DFT results

BiSbTe2S (R3m)
functional: optB86b-vdW
net magnetization: 0.00 μB per atom

RbPtTl (P4/nmm)
functional: r2SCAN
net magnetization: 0.00 μB per atom

SrNiCd2 (Cmcm)
functional: r2SCAN
net magnetization: 0.00 μB per atom

CsRb(N3)2 (P4/m)
functional: r2SCAN
net magnetization: 0.00 μB per atom

ScPtAs (F-43m)
functional: r2SCAN+D4
net magnetization: 0.00 μB per atom

MgAsS3 (C2/m)
functional: r2SCAN
net magnetization: 0.00 μB per atom

TlInS2 (I-42d)
functional: r2SCAN
net magnetization: 0.00 μB per atom

Cs3CdCl5 (I4/mcm)
functional: r2SCAN+rVV10
net magnetization: 0.00 μB per atom

ScO (Pm-3m)
functional: r2SCAN
net magnetization: 0.16 μB per atom

K2PdPb (Fm-3m)
functional: r2SCAN
remark: the magnetic order is undecided
net magnetization: 0.00 μB per atom

PdH (F-43m)
functional: r2SCAN
net magnetization: 0.00 μB per atom

ZrTi3H4 (Cmmm)
functional: PBEsol
net magnetization: 0.00 μB per atom

CeNiP (P63/mmc)
functional: r2SCAN
net magnetization: 0.32 μB per atom

Ruddlesden–Popper Ba3Sn2O7
functional: HSE06
net magnetization: 0.00 μB per atom

KMgAs (F-43m)
functional: r2SCAN
net magnetization: 0.00 μB per atom

SrPd2Be2 (I4/mmm)
functional: PBEsol
net magnetization: 0.00 μB per atom

ordered Cd0.5Zn0.5S (I-42d)
functional: r2SCAN
net magnetization: 0.00 μB per atom

BaMo2As2 (Amm2)
functional: r2SCAN+rVV10
net magnetization: 0.00 μB per atom

Na2Ta2O5F2 (P21)
functional: r2SCAN
net magnetization: 0.00 μB per atom

CsSiI3 (R3m)
functional: PBE
net magnetization: 0.00 μB per atom

NiS2 (P-3m1)
functional: r2SCAN
net magnetization: 0.00 μB per atom

Sr2Mn2SbAsF2 (P4mm)
functional: r2SCAN
net magnetization: 0.00 μB per atom

SrZn3 (P63/mmc)
functional: PBE
net magnetization: 0.00 μB per atom

YAlSiS (P3m1)
functional: r2SCAN
net magnetization: 0.00 μB per atom